DFT results

Calculations on alpha-sodium aluminum dioxide [R-3m] with r²SCAN (remark: without LO-TO splitting) yield a maximum zone-center phonon frequency (no LO-TO splitting) of 682 1/cm.